HfMgZn₂ (P4/mmm) by r2SCAN meta-GGA => interband contribution to ε2 at 3 eV 19, interband contribution to ε2 at 5 eV 5.9
IrNiTiZn (I-4m2) by r2SCAN meta-GGA => interband contribution to ε2 at 0.5 eV 26, interband contribution to ε2 at 0.75 eV 30, interband contribution to ε2 at 1 eV 23, interband contribution to ε2 at 1.25 eV 25, interband contribution to ε2 at 1.5 eV 25, interband contribution to ε2 at 2 eV 26
CoMnSi₂ (P4/mmm) by r2SCAN meta-GGA => interband contribution to ε2 at 0.5 eV 15, interband contribution to ε2 at 0.75 eV 12, interband contribution to ε2 at 1 eV 19, interband contribution to ε2 at 1.25 eV 21, interband contribution to ε2 at 1.5 eV 21, interband contribution to ε2 at 2 eV 19
Sr4InP (P4/mmm) by r2SCAN meta-GGA => interband contribution to ε2 at 3 eV 11, interband contribution to ε2 at 5 eV 4.2
GeHf₆Sb₂ (P-62m) by r2SCAN meta-GGA => interband contribution to ε2 at 0.5 eV 35, interband contribution to ε2 at 0.75 eV 37, interband contribution to ε2 at 1 eV 31, interband contribution to ε2 at 1.25 eV 29, interband contribution to ε2 at 1.5 eV 35, interband contribution to ε2 at 2 eV 30
In₃Sr₂Zn (Cm) by r2SCAN meta-GGA => interband contribution to ε2 at 0.5 eV 17, interband contribution to ε2 at 0.75 eV 21, interband contribution to ε2 at 1 eV 29, interband contribution to ε2 at 1.25 eV 20, interband contribution to ε2 at 1.5 eV 25, interband contribution to ε2 at 2 eV 29
In₃Sn₂ (Immm) by r2SCAN meta-GGA => interband contribution to ε2 at 0.5 eV 71, interband contribution to ε2 at 0.75 eV 43, interband contribution to ε2 at 1 eV 40, interband contribution to ε2 at 1.25 eV 39, interband contribution to ε2 at 1.5 eV 37, interband contribution to ε2 at 2 eV 22
IrRu₂ (C2/m) by r2SCAN meta-GGA => interband contribution to ε2 at 0.5 eV 72, interband contribution to ε2 at 0.75 eV 51, interband contribution to ε2 at 1 eV 45, interband contribution to ε2 at 1.25 eV 36, interband contribution to ε2 at 1.5 eV 40, interband contribution to ε2 at 2 eV 45
AlNbNi (I4mm) by r2SCAN meta-GGA => interband contribution to ε2 at 3 eV 20, interband contribution to ε2 at 5 eV 12
IrLa₂RhSn₄ (Amm2) by r2SCAN meta-GGA => interband contribution to ε2 at 3 eV 11, interband contribution to ε2 at 5 eV 9.6
Cu₃MgY₃ (Cmcm) by r2SCAN meta-GGA => interband contribution to ε2 at 3 eV 5.6, interband contribution to ε2 at 5 eV 4.0
Ag₂Si₂Yb (I4/mmm) by r2SCAN meta-GGA => interband contribution to ε2 at 0.5 eV 78, interband contribution to ε2 at 0.75 eV 46, interband contribution to ε2 at 1 eV 17, interband contribution to ε2 at 1.25 eV 16, interband contribution to ε2 at 1.5 eV 11, interband contribution to ε2 at 2 eV 13